With DFT-HSE06, we obtain for Mg on Zn's site in ZnTe (space group F-43m) (neutral) an onsite force constant Φii of the magnesium atom along any direction of 5.5 eV/Å².

With DFT-r2SCAN, we obtain for a Mg-on-C substitution in zinc-blende SiC (charge state 0, optimized geometry with off-center Mg, similar to an interstitial-vacancy complex) a smallest eigenvalue of the on-site force-constant matrix of Mg of 14.5 eV/Å², a middle eigenvalue of the on-site force-constant matrix of Mg of 21.8 eV/Å² and a maximum principal value of the onsite force-constant tensor Φii of the magnesium atom of 21.8 eV/Å².

Calculations on Mg at an interstitial site in tetragonal rutile SnO2 (charge state +2) with DFT-PBEsol yield a smallest eigenvalue of the on-site force-constant matrix of Mg of 5.2 eV/Å², a middle eigenvalue of the on-site force-constant matrix of Mg of 12.4 eV/Å² and a maximum principal value of the onsite force-constant tensor Φii of the magnesium atom of 29.3 eV/Å².